DFT results

With PBEsol+D3, we obtain for the (0001) surface of α-Ga2O3 (space group R-3c) (4.5 Å film) (remark: doubtful: it includes the strain energy of another functional's geometry) a surface energy per unit area of 1.76 J/m².
Calculations on a N_O center in tetragonal SiO2 (space group I4_1/amd) (12.5% N) with DFT (PBE) (remark: doubtful) yield a computed energy of the lowest unoccupied state relative to the highest occupied state of 0.702 eV.
Calculations on tetragonal In2GaSb3 (space group I-4m2) with PET-OMat-S (machine-learned potential) yield a C44 of 26.61 GPa, a VRH Poisson's ratio of 0.277, a Vickers hardness predicted by an empirical model of 2.932 GPa, a polycrystalline longitudinal sound velocity of 3.428 km/s, a transverse wave speed cT in a polycrystalline solid of 1.903 km/s and an elastic-constant Debye temperature TD of 194.2 K.
With DFT (r2SCAN), we obtain for tetragonal SnSi3 (space group P-4m2) a computed maximum gap around the Fermi energy of 0.395 eV and a computed energy of the lowest unoccupied state relative to the highest occupied state of 0.395 eV.